Computed values

With r2SCAN + SOC, we obtain for Bi2FeHf6 (P-62m) a Fe orbital magnetic moment (spin quantization axis along c) of 0.060 μ_B and a m_orb(Fe) for M ∥ [120] of 0.047 μ_B. Calculations on CuIrS2 (C2/m) with r²SCAN yield an average Bader volume per Cu atom of 14.7 Å3, an average Bader volume per Ir atom of 15.6 Å3 and an average Bader volume per S atom of 18.2 Å3. Calculations on Pt3MnCa2Ge4 (P-4m2) with r²SCAN yield an occupation n_4p per Ge atom of 3.2 and a germanium 4p band centre (filled states only, Fermi level at zero) of -3.56 eV. With r²SCAN, we obtain for ZnAgF5 (P21/c) a closest Zn–F contact distance of 1.88 Å and a closest Ag–F contact distance of 1.93 Å.